- Cl at the coherent Ir(111)/Ru(0001) interface, energetically preferred site, coverage of one solute per 0.77 nm², surface cells matched 1:1, misorientation 0°, Ru in-plane strains 0.5% and 0.5%: DFT (r2SCAN) (remark: an idealized interface, with no sites tried inside the Ru) shortest Cl-Ru distance from the solute 2.26 Å, shortest Cl-Ir distance from the solute 2.86 Å, Bader charge of the Cl solute -0.38 e, Voronoi volume of the Cl solute 14.5 Å³